Calculated properties

1. zinc-blende gallium(III) phosphide, native P interstitial (P(i)), net spin 1 μB at charge 0 and 0 μB at charge -1: HSE06 (remark: such values missed their lab check) emission width at 0 K (hole capture at charge -1) 0.13 eV
2. rearranged form of amorphous HfO2 with F, then modified (added HF: 5.0 per nm²), recoil ejection of HF from the surface, kick along the outward normal to the group HF as a whole, which has 1 F-Hf bond to the surface and whose F lies 2.49 Å below the highest atom, 1.19 nm² cell at 0 K: r2SCAN molecular dynamics (remark: not checked against measurements; a learned potential made the glass) outward kinetic energy left to the HF once it has escaped (estimated after a recoil of 1.721 eV) 0.24 eV, outward kinetic energy left to the HF once it has escaped (estimated after a recoil of 2.869 eV) 1.44 eV
3. the aqueous cleavage of the Si-O bond of Si(C2H5)(CH3)2-OSiH3 (a cluster model of a silylated oxide or low-k film) by OH⁻, 3 further explicit waters, etchant at 1 mol/L, associative path: PBE0-D3(BJ)/SMD//B3LYP-D4 (remark: this method missed its lab check) Gibbs energy of the reactant complex relative to the separated reactants (25 °C) 31.5 kJ/mol, Gibbs energy of the first transition state relative to the separated reactants (Si-O forms, 25 °C) 77.3 kJ/mol, Gibbs energy of the intermediate relative to the separated reactants (adduct, 25 °C) 74.5 kJ/mol, Gibbs energy of the second transition state relative to the separated reactants (Si-O breaks, 25 °C) 79.2 kJ/mol, Gibbs energy of the product complex relative to the separated reactants (25 °C) 1.3 kJ/mol
4. a-In–Ga–Zn–O with cation ratio In:Ga:Zn = 2:3:1, O atom (bonded to 1 In, 1 Ga and 1 Zn; 2.58 Å from the defect) at an O vacancy holding one H (charge -1; as H on metal; the missing O was bonded to 1 In, 2 Ga and 1 Zn; nearest metals Zn at 1.6 Å, Ga at 2.0 Å, Ga at 2.1 Å, In at 2.5 Å and Ga at 2.9 Å): LAK on r2SCAN geometries (remark: such values missed their lab check; a learned potential made the glass; it may ionize in a larger cell; metals trap two of the electrons, and in HSE06 such forms are almost never as stable as charge +1) quadrupole coupling C_Q of ¹⁷O 5.35 MHz
5. luzonite Ga0.75Al0.25As [P-43m, #215], F substitutional on As (FAs), an ordered alloy: r2SCAN with HSE06 band edges transition level above valence band (+2/0) 0.65 eV, transition level below conduction band (+2/0) 1.02 eV
6. bixbyite In2O3 [Ia-3], C on O's site, in the growth that favours it most, with chemical potentials relative to the elements of 0 eV for C and -3.07 eV for O: r2SCAN with HSE06 band edges (remark: an unsure finite-size correction; not checked against measurements) formation energy with Fermi level at valence band top (charge +5) -5.63 eV
7. one zirconium atom on an unsupported 1T-phase HfSe2 monolayer with one selenium vacancy on the upper side: r2SCAN+rVV10 (remark: not checked against measurements; may not be converged; a trap on the path costs more to leave; from below, a trap on the path costs more to leave; assumes that the spin changes freely) barrier to pass through the sheet from where it lands (from above) 1.98 eV, barrier to pass through the sheet from where it lands (from below) 2.03 eV
8. reaction Si2H6* → SiH3SiH2* + H* on Si-terminated MnP-type RhSi(011) (axes b < a < c) precovered with 4.4 CH2CHCH2 per nm², 1.58 nm² cell: optB88-vdW//rev-vdW-DF2 (remark: the same calculation in rev-vdW-DF2 missed its lab check on clean surfaces' barriers; the barrier may be too high, as the path starts above the reactants' lowest state; the layer rearranges into a higher form than its reference, and a lower one may exist; the clean surface was searched harder than the layer; the saddle is mainly another motion than the bond's breaking; it binds differently on the clean surface) energy of the transition state less that on the clean surface, both relative to the gas 1.24 eV
9. zinc-blende gallium(III) arsenide [F-43m, #216], Bi substitutional on Ga (BiGa), net spin 0 μB at charge +2 and 1 μB at charge +1: HSE06 mass-weighted displacement ΔQ between the charge states (+2/+1) 1.51 amu^½ Å, largest displacement of an atom between the charge states (+2/+1) 0.06 Å
10. indium zinc oxide (amorphous, 1 In per 1 Zn), In atom (bonded to 5 O at 2.06 to 2.33 Å), defect-free, quenched sample 7: HSE06 on r2SCAN geometries (remark: such values missed their lab check, which had only other elements; a learned potential made the glass; the sign means little, as η is near 1) quadrupole coupling C_Q of ¹¹⁵In -174 MHz
11. wurtzite aluminium nitride [P63mc, #186], B substitutional on Al (BAl): HSE06 (remark: the host's gap may be too narrow) transition level above valence band (+1/0) 0.54 eV, transition level below conduction band (+1/0) 5.06 eV
12. ordered Hf0.5Zr0.5O2 [Pc, #7], La-H pair (La(Hf)–H(i)), polar orthorhombic phase, Hf and Zr in alternate (001) planes, charge -1, spin 1/2, about C1 symmetry, nucleus: O with 1 H at 1.02 Å, 1 Hf at 2.09 Å, 1 Zr at 2.22 Å and 1 La at 2.48 Å, 3.51 Å from the atom with the most spin: PBEsol on HSE06 geometries (remark: this charge is never the stable one) isotropic ¹⁷O hyperfine coupling a -64.6 MHz, axial ¹⁷O hyperfine coupling b (A∥ = a + 2b) -10.1 MHz, quadrupole coupling eQVzz/h of ¹⁷O -5.98 MHz, net spin on the atom (in its Voronoi cell) 0.062 electrons
13. HfSiO4 [I41/amd], Zn on Hf's site, charge -1, spin 1/2, about Cs symmetry, nucleus: Si with 4 O at 1.57 to 1.67 Å, 1.67 Å from the atom with the most spin: HSE06 (remark: this charge is never the stable one) net spin on the atom (in its Voronoi cell) -0.014 electrons, net s spin on the atom (in its PAW sphere) -0.003 electrons, net p spin on the atom (in its PAW sphere) -0.009 electrons, net d spin on the atom (in its PAW sphere) -0.005 electrons
14. indium gallium oxide (amorphous, 1 In per 5 Ga), O atom (bonded to 3 Ga; 3.37 Å from the defect) at an O vacancy (charge 0; the missing O was bonded to 3 Ga; nearest metals Ga at 1.5 Å, Ga at 2.0 Å, Ga at 2.1 Å, In at 3.5 Å and Ga at 3.7 Å): r2SCAN (remark: not checked against measurements; a learned potential made the glass; with the core hole its sign may differ) initial-state O 1s binding-energy shift (relative to its element's mean in the defect-free film) -0.24 eV, initial-state O 1s binding-energy shift (relative to the same atom without the defect) -0.39 eV
15. ZnInGaO4 [R3m], Sb on Zn's site, ordered model, charge +2, 1 unpaired electron: PBEsol (remark: its small supercell probably lowers the symmetry) distance from Sb to O (the 3 nearest O) 2.01 Å, stretching force constant between Sb and O (the 3 nearest O) 12.8 eV/Å², distance from Sb to O (the 4th nearest O) 2.02 Å, stretching force constant between Sb and O (the 4th nearest O) 10.0 eV/Å², distance from Sb to O (the 5th nearest O) 2.26 Å, stretching force constant between Sb and O (the 5th nearest O) 0.3 eV/Å²
16. S-covered Nb(110) at a coverage of 3.3 S atoms/nm², starting from the clean surface, removal of one surface atom as Nb(g), 0.92 nm² cell: RPBE//r2SCAN+rVV10 (remark: not checked against measurements; an upper bound) removal energy (at the easiest site found, with any ligands taken from the surface) 7.58 eV
17. (Ca, Zr)-codoped w-GaN with Ca on 16.7% and Zr on 16.7% of cation sites, (0001) film at +2% biaxial strain, one quasi-random Ga32Ca8Zr8N48 cell: PBEsol (remark: not checked against measurements) electromechanical coupling kt² 13.5 %
18. clean Ru(0001) surface, band of the in-plane vibration of H bonded to three Ru (the higher in wavenumber of 2 such; one mode per cell) at the reacting site before the step C5H5* + H* → CpH (earlier: CpH dissociates at a bond to H), 1.0 nm² cell: PBEsol (remark: such values missed their lab check in r2SCAN+rVV10) harmonic wavenumber 936 cm-1
19. clean InAs(110) surface, Cl atom (in ClMoO2; bonded to Mo) of the adsorbed product of the step MoO2Cl2 → MoO2Cl* + Cl*, coverage 0.64 per nm²: HSE06 ΔSCF on r2SCAN+rVV10 geometries (remark: not checked against measurements; the product may have lower forms; less sure, as electrons probably drifted into a level that the hole pulls down) core-level Cl 2p3/2 binding-energy shift (relative to Cl bonded to Mo in gaseous MoO2Cl2) -2.38 eV
20. H-terminated Ge(001)-(2×1) except at the reaction site, reaction SnH3* + H* → SnH2* + H2(g) (elimination from an adsorbed fragment; the group's H leaves with the other site's H) at the two atoms of one dimer (Ge-SnH3 and Ge-H), 2.56 nm² cell: HSE06-D3(BJ)//r2SCAN+rVV10 (remark: not checked against measurements; the path's product lies well above the lowest) reaction energy (to the separated products) 1.62 eV, reaction energy (to the adsorbed products, before desorption) 1.53 eV, desorption energy of the gaseous product 0.09 eV
21. gaseous SeO2Cl, name: chlorodioxoselenium: binary-encounter-Bethe (BEB) theory on G0W0 levels//ωB97X-D3(BJ) (remark: not checked against measurements) total electron-impact ionization cross section at 12 eV 0.0204 Å², total electron-impact ionization cross section at 15 eV 0.796 Å², total electron-impact ionization cross section at 20 eV 2.79 Å², total electron-impact ionization cross section at 30 eV 5.82 Å², total electron-impact ionization cross section at 50 eV 8.62 Å², total electron-impact ionization cross section at 70 eV 9.41 Å²
22. α-cristobalite SiO2(101) surface with 4.9 single silanol groups per nm², band of the O-H stretch of OH bonded to Zn (one mode per cell) at the reacting site before the step Zn-O-H* + Hf(NMe2)4 → Zn-O-Hf(NMe2)3* + HNMe2 (earlier: ZnMe2 binds at O-H and loses Me as CH4, then H2O replaces the grafted group's Me with OH, releasing CH4), 1.6 nm² cell: rev-vdW-DF2 (remark: such values missed their lab check in r2SCAN+rVV10) harmonic wavenumber 3696 cm-1
23. bare Ta(110) surface, ordered monolayer of the phosphonic acid C11H25O3P (R-PO(OH)2 → RPO3H* + ½ H2, R = undecyl), 3.72 molecules per nm², 2 per cell: optB88-vdW on rev-vdW-DF2 geometries (remark: this kind of calculation missed its lab check; such changes were mostly too negative; noisy by about 0.05 eV) change in work function on coating -2.34 eV
24. initially bare Mo(110), then modified (added H: 1.2 per nm²), recoil ejection of H from the surface, kick along the outward normal to the H atom, which has 3 H-Mo bonds to the surface and is outermost, 0.84 nm² cell at 0 K, one trajectory after a recoil of 3.258 eV: r2SCAN molecular dynamics force pulling the H back (at 2.21 fs) 1.62 eV/Å, force pulling the H back (at 4.76 fs) 1.91 eV/Å, force pulling the H back (at 7.48 fs) 1.68 eV/Å, force pulling the H back (at 12.16 fs) 0.65 eV/Å, force pulling the H back (at 18.98 fs) 0.27 eV/Å
25. wurtzite GaN [P63mc], In on Ga's site next to a vacancy of Ga, charge -2, spin 1/2, about Cs symmetry, nucleus: Ga with 4 N at 1.94 to 1.95 Å, 4.4 Å from the atom with the most spin, mean of 2 alike: HSE06 (remark: rough, as it's sensitive to the k-mesh; the isotropic part lacks core polarization) isotropic ⁶⁹Ga hyperfine coupling a -5.53 MHz, axial ⁶⁹Ga hyperfine coupling b (A∥ = a + 2b) 0.85 MHz
26. MgZnO2 (Pmc21) with In on 3.12% of the Mg sites (6.6×10²⁰ cm⁻³), ordered alloy, periodic array of neutral dopants, at the undoped r2SCAN lattice, no spin-orbit coupling: LAK on r2SCAN geometries (remark: the same calculation in HSE06 missed its lab check) optical effective mass along a (undoped host with as many electrons in rigid bands) 0.432 m_e, optical effective mass along b (undoped host with as many electrons in rigid bands) 0.449 m_e, optical effective mass along c (undoped host with as many electrons in rigid bands) 0.442 m_e
27. a-In–Ga–Zn–O with cation ratio In:Ga:Zn = 5:1:3, Zn atom (bonded to 4 O; 2.86 Å from the defect) at an O vacancy (charge +2; the missing O was bonded to 2 In and 2 Zn; nearest metals In at 2.1 Å, Zn at 2.4 Å, In at 2.5 Å, Zn at 2.7 Å and Zn at 2.9 Å): LAK on r2SCAN geometries (remark: such values missed their lab check; a learned potential made the glass; includes a lasting rearrangement of the glass) quadrupole coupling C_Q of ⁶⁷Zn 15.8 MHz
28. LiNbO3-type lithium metatantalate, Ag substitutional on Ta (AgTa), with the pure elements as reservoirs: HSE06 (remark: a hybrid suits this metal reservoir poorly; not checked against measurements) formation energy with Fermi level in mid gap 12.44 eV, most stable charge with Fermi level in mid gap -3 e, formation energy with Fermi level at valence band top (charge +4) 9.99 eV, formation energy with Fermi level at valence band top (charge +3) 10.93 eV, formation energy with Fermi level at valence band top (charge 0) 14.64 eV, formation energy with Fermi level at valence band top (charge -1) 16.27 eV
29. V-substituted InGaZnO4 (R3m, 11.1% of the Zn sublattice, 1.4×10²¹ cm⁻³), crystal with Ga and Zn in separate layers, periodic array of neutral dopants, at the undoped r2SCAN lattice, no spin-orbit coupling: LAK on r2SCAN geometries (remark: not checked against measurements) mean energy of the second-lowest majority-spin V d level in the conduction band (above the valence band edge) 5.63 eV, bottom of the second-lowest majority-spin V d level in the conduction band (above the valence band edge) 5.33 eV, top of the second-lowest majority-spin V d level in the conduction band (above the valence band edge) 5.77 eV, filling of the second-lowest majority-spin V d level in the conduction band 0.0 %, share on V of the second-lowest majority-spin V d level in the conduction band 45 %
30. interstitial H near the interface of amorphous HfO2 on monolayer WSe2, 4.0 Å into the amorphous HfO2 from interface 1, bonded to 1 O at charge +1, bonded to 2 Hf at charge -1: HSE06+D3(BJ) (remark: one site in one model; shallow levels aren't counted) stable charge with the Fermi level at the VBM of monolayer WSe2 1 e, stable charge with the Fermi level at the CBM of monolayer WSe2 -1 e
31. near-interface H interstitial in GeO2/Ge(110), 7.7 Å into the Ge from interface 1, bonded to 2 Ge at charge +1, bonded to 1 Ge at charge -1: HSE06 (remark: one site in one model; shallow levels aren't counted; its depth differs with its charge) stable charge with the Fermi level at the VBM of Ge 1 e, stable charge with the Fermi level at the CBM of Ge -1 e
32. transition state of the gas-phase reaction Hf(CH3)2Cp2 + Si(OH)3(Si(OH)3) → Hf(Si(OH)3)(CH3)2Cp + Si(OH)3(cyclo[CHCHCHCHCH]), singlet path; second reactant: a molecular model of an oxygen vacancy, which is an Si-Si bond; surface modeled: silica: ωB97X-D3(BJ) (remark: another of the model's groups binds in the highest saddle, which may lie too low) Hf-C distance (breaking bond) 3.16 Å, Hf-C Mayer bond order (breaking bond) 0.24, Si-Si distance (breaking bond) 2.32 Å, Si-Si Mayer bond order (breaking bond) 0.83, Hf-Si distance (forming bond) 3.11 Å, Hf-Si Mayer bond order (forming bond) 0.06